DFT results

Task: estimate the r2SCAN+U result for CoMnO2 (space group P-4m2).
Answer: mass density 4.84 g/cm3 and ΔE vs. competing phases 17 meV per atom

Q: What does r2SCAN give for LiH₅TeO₆ (space group P1)?
A: The mass density is 3.56 g/cm3, the ΔE vs. competing phases is 28 meV per atom and the cohesive energy per atom is 3.69 eV atom⁻¹.

Task: estimate the r2SCAN+rVV10 result for Cu₂ThSe₃ (space group C2/m).
Answer: mass density 7.85 g/cm3 and cohesive energy per atom 4.86 eV atom⁻¹

Task: estimate the r2SCAN+rVV10 result for Na5AuBi2 (space group Pmm2).
Answer: mass density 5.12 g/cm3 and cohesive energy per atom 2.23 eV atom⁻¹

Q: What does r2SCAN give for Ni₃Fe₃Se₅S₃ (space group Pm)?
A: The mass density is 5.69 g/cm3, the ΔE vs. competing phases is 60 meV per atom, the cohesive energy per atom is 3.91 eV atom⁻¹ and the density of states at the Fermi energy is 0.35 per eV per atom.

Q: What does r2SCAN give for YFe₂O₄ (space group R-3m)?
A: The mass density is 5.08 g/cm3, the ΔE vs. competing phases is 65 meV per atom, the cohesive energy per atom is 5.91 eV atom⁻¹ and the density of states at the Fermi energy is 0.16 per eV per atom.

Q: What does r2SCAN give for cubic perovskite CsCaCl₃?
A: The mass density is 2.93 g/cm3, the ΔE vs. competing phases is -17 meV per atom and the cohesive energy per atom is 3.95 eV atom⁻¹.
When it is measured, the density is 2.9 g/cm³.

Q: What does r2SCAN+rVV10 give for CsBr (space group F-43m)?
A: The mass density is 2.68 g/cm3 and the cohesive energy per atom is 2.98 eV atom⁻¹.
Experiment gives CsBr (CsCl type, Pm-3m) a density of 4.44 g/cm³ (293 K). Experiment gives CsBr (Pm-3m) a cohesive energy of 3.077 eV per atom.

Task: estimate the r2SCAN result for LaReC₂ (space group Pnma).
Answer: mass density 9.66 g/cm3, cohesive energy per atom 6.75 eV atom⁻¹ and density of states at the Fermi energy 0.37 per eV per atom

Q: What does r2SCAN give for PbMnO3 (space group Pm-3m)?
A: The mass density is 9.19 g/cm3, the ΔE vs. competing phases is 141 meV per atom and the cohesive energy per atom is 4.54 eV atom⁻¹.

Task: estimate the PBE result for MgTiF6 (space group Fm-3m).
Answer: mass density 2.62 g/cm3, ΔE vs. competing phases -63 meV per atom and cohesive energy per atom 5.20 eV atom⁻¹

Task: estimate the r2SCAN result for NH₄FeCl₃ (space group Cm).
Answer: mass density 2.35 g/cm3, ΔE vs. competing phases 6 meV per atom and cohesive energy per atom 3.34 eV atom⁻¹

Task: estimate the r2SCAN result for LiAsSe2 (space group P21/c).
Answer: mass density 3.61 g/cm3, ΔE vs. competing phases 54 meV per atom and cohesive energy per atom 2.96 eV atom⁻¹

Task: estimate the PBE result for Nb₃Co₂Si₃ (space group Cmcm).
Answer: mass density 7.13 g/cm3, cohesive energy per atom 6.28 eV atom⁻¹ and density of states at the Fermi energy 0.63 per eV per atom

Q: What does r2SCAN+U give for FeF3 (space group P42/mnm)?
A: The mass density is 3.66 g/cm3 and the ΔE vs. competing phases is 40 meV per atom.
In the lab, FeF3 (hexagonal) shows a density of 3.52 g/cm³.

Task: estimate the r2SCAN+rVV10 result for K₂Mn₄GeSe₃ (space group Amm2).
Answer: mass density 4.24 g/cm3, ΔE vs. competing phases 99 meV per atom and cohesive energy per atom 3.60 eV atom⁻¹

Task: estimate the r2SCAN result for LaNi2B6 (space group Immm).
Answer: mass density 6.27 g/cm3, ΔE vs. competing phases 190 meV per atom, cohesive energy per atom 5.96 eV atom⁻¹ and density of states at the Fermi energy 0.32 per eV per atom

Q: What does PBE give for cubic CsClO₄ (space group F-43m)?
A: The mass density is 2.88 g/cm3, the ΔE vs. competing phases is 23 meV per atom and the cohesive energy per atom is 3.09 eV atom⁻¹.
When CsClO4 (H0_2, Pnma) is measured, the density is 3.327 g/cm³.

Task: estimate the r2SCAN result for LiMgN (space group Pnma).
Answer: mass density 2.43 g/cm3, ΔE vs. competing phases -63 meV per atom and cohesive energy per atom 3.47 eV atom⁻¹
Experiment gives LiMgN (antifluorite type) a density of 2.41 g/cm³.

Q: What does r2SCAN give for GaO (space group P2₁/m)?
A: The mass density is 5.86 g/cm3, the cohesive energy per atom is 4.44 eV atom⁻¹ and the density of states at the Fermi energy is 0.05 per eV per atom.

Task: estimate the r2SCAN+U result for Cs7Fe2F11 (space group Cmmm).
Answer: mass density 4.71 g/cm3 and ΔE vs. competing phases 56 meV per atom

Q: What does r2SCAN give for KYMgTe₃ (space group Cmcm)?
A: The mass density is 4.23 g/cm3, the ΔE vs. competing phases is 31 meV per atom and the cohesive energy per atom is 3.69 eV atom⁻¹.

Q: What does PBE give for IrCuB (space group Fdd2)?
A: The mass density is 12.38 g/cm3, the cohesive energy per atom is 5.89 eV atom⁻¹ and the density of states at the Fermi energy is 0.18 per eV per atom.

Q: What does r2SCAN+rVV10 give for Cu4TiS4 (space group R3m) (no spin)?
A: The mass density is 4.52 g/cm3 and the cohesive energy per atom is 4.45 eV atom⁻¹.

Q: What does r2SCAN give for ThPtPb (space group F-43m)?
A: The mass density is 13.04 g/cm3, the ΔE vs. competing phases is -75 meV per atom and the cohesive energy per atom is 5.85 eV atom⁻¹.

Task: estimate the r2SCAN result for NaUOsO₆ (space group P2₁).
Answer: mass density 7.48 g/cm3 and cohesive energy per atom 5.75 eV atom⁻¹

Q: What does r2SCAN give for LaAsO₄ (space group I4₁/amd)?
A: The mass density is 5.13 g/cm3, the ΔE vs. competing phases is 15 meV per atom and the cohesive energy per atom is 5.62 eV atom⁻¹.

Task: estimate the r2SCAN result for anti-K2NiF4-type Ca₄P₂O.
Answer: mass density 2.61 g/cm3, ΔE vs. competing phases -49 meV per atom and cohesive energy per atom 4.47 eV atom⁻¹

Task: estimate the PBE result for rhombohedral BiFeO₃.
Answer: mass density 8.12 g/cm3, ΔE vs. competing phases 22 meV per atom and cohesive energy per atom 4.58 eV atom⁻¹
Experimentally, it has a density of 8.31 g/cm³ (polycrystal, pycnometer).

Task: estimate the r2SCAN result for NiAs-type FeN (space group P6₃/mmc).
Answer: mass density 6.69 g/cm3, ΔE vs. competing phases 161 meV per atom, cohesive energy per atom 4.70 eV atom⁻¹ and density of states at the Fermi energy 0.26 per eV per atom

Task: estimate the r2SCAN result for CeFe₃Pd₁₂ (space group R-3m).
Answer: mass density 10.82 g/cm3, ΔE vs. competing phases 23 meV per atom, cohesive energy per atom 4.50 eV atom⁻¹ and density of states at the Fermi energy 0.40 per eV per atom

Q: What does r2SCAN give for PdAlO₂ (space group R-3m)?
A: The mass density is 6.63 g/cm3, the ΔE vs. competing phases is -11 meV per atom, the cohesive energy per atom is 5.57 eV atom⁻¹ and the density of states at the Fermi energy is 0.11 per eV per atom.